IrPt₂B₂ (space group R-3m, rhombohedral) by DFT-LDA → volume 11.7 Å³/atom